{"compound": "3C-carborundum", "system": "Be on the Si site, net spin 1 μB at charge -1 and 0 μB at charge -2", "method": "DFT (r2SCAN)", "remark": "this method missed its lab check", "trap level Et − Ev (2-/1-) [eV]": 0.90, "trap depth Ec − Et (2-/1-) [eV]": 0.82, "observed": "SiC (6H, P63mc): defect level above the valence band 600 meV (for Be, 300 to 1000 K, acceptor, second of two levels, Hall data); SiC (phase not stated): defect level above the valence band 0.42 eV (for Be, Hall mobility, acceptor, one of two levels of double acceptor, simplified analysis, Hall measurements)"}
{"compound": "monoclinic HfO2", "space_group": "P21/c", "system": "F on O's site next to Y on Hf's site, in its lowest form at each charge", "method": "DD-r2SCAN", "remark": "not checked against measurements", "trap level Et − Ev (0/1+) [eV]": 0.71, "pressure coefficient of the energy separation from the VBM up to the (+1/0) level [meV/GPa]": 4, "shift per unit pressure of the (+1/0) trap depth measured from the conduction band edge, EC − ET [meV/GPa]": 4}
{"compound": "monoclinic ZrO2", "space_group": "P21/c", "system": "Tc on Zr's site, net spin 1 μB at charge +2 and 2 μB at charge +1", "method": "DFT (r2SCAN)", "remark": "this method missed its lab check", "trap level Et − Ev (1+/2+) [eV]": 0.73, "trap depth Ec − Et (1+/2+) [eV]": 3.42}
{"compound": "α-aluminium oxide", "system": "La on the Al site adjacent to Hf on the Al site, in its lowest form at each charge", "method": "hybrid DFT (HSE06)", "remark": "not checked against measurements", "trap level Et − Ev (0/1+) [eV]": 6.66, "pressure coefficient of the energy separation from the VBM up to the (+1/0) level [meV/GPa]": 11, "shift per unit pressure of the (+1/0) trap depth measured from the conduction band edge, EC − ET [meV/GPa]": 40}